Calculated properties

formula & case & functional & remark & Gibbs energy barrier at 80 °C (largest rise from the reactants or any minimum reached first) [kJ/mol] & log10 of the Eyring rate per bond in s⁻¹ (80 °C, in pure water) & Gibbs energy barrier at 160 °C (largest rise from the reactants or any minimum reached first) [kJ/mol] & log10 of the Eyring rate per bond in s⁻¹ (160 °C, in pure water) \\
\hline
aqueous cleavage of the Si-Si bond of Si(OH)-Si at a corner of a ten-atom cage cut from silicon and capped with H, as on a (111) face (a cluster model of silicon) by water & associative pathway in pure water, 3 extra explicit H2O & ωB97M-V/SMD//B3LYP-D4 & this method missed its lab check; the change with temperature is unreliable & 111.9 & -3.7 & 125.9 & -2.2 \\